Simulation summary

Formula; Symmetry; Method; Remark; Result
GaAl2(PO4)3; C2, monoclinic; r2SCAN; signs depend on the cell's orientation; "electrons' part of the Pockels coefficient (r12) -0.37 pm/V; electrons' part of the Pockels coefficient (r41) -0.16 pm/V; electrons' part of the Pockels coefficient (r61) -0.38 pm/V; electrons' part of the Pockels coefficient (r63) -0.16 pm/V; electrons' part of the Pockels coefficient (r52) -0.15 pm/V; electrons' part of the Pockels coefficient (r22) 0.33 pm/V"
LiAlAs2O7; C2, monoclinic; r2SCAN; signs depend on the cell's orientation; "electrons' part of the Pockels coefficient (r61) -0.49 pm/V; electrons' part of the Pockels coefficient (r63) 0.24 pm/V; electrons' part of the Pockels coefficient (r32) -0.51 pm/V; electrons' part of the Pockels coefficient (r41) 0.24 pm/V; electrons' part of the Pockels coefficient (r12) -0.47 pm/V; electrons' part of the Pockels coefficient (r43) -0.51 pm/V"
BaBe(PO4)F; Cc, monoclinic; r2SCAN; signs depend on the cell's orientation; "electrons' part of the Pockels coefficient (r33) -0.57 pm/V; electrons' part of the Pockels coefficient (r53) 0.46 pm/V; electrons' part of the Pockels coefficient (r23) 0.34 pm/V; electrons' part of the Pockels coefficient (r62) -0.65 pm/V; electrons' part of the Pockels coefficient (r21) -0.65 pm/V; electrons' part of the Pockels coefficient (r31) 0.46 pm/V"
YScO2(O2); Cm, monoclinic; r2SCAN; signs depend on the cell's orientation; "electrons' part of the Pockels coefficient (r21) -0.43 pm/V; electrons' part of the Pockels coefficient (r62) -0.40 pm/V; electrons' part of the Pockels coefficient (r11) 0.24 pm/V; electrons' part of the Pockels coefficient (r42) -0.47 pm/V; electrons' part of the Pockels coefficient (r53) -0.31 pm/V; electrons' part of the Pockels coefficient (r33) 0.15 pm/V"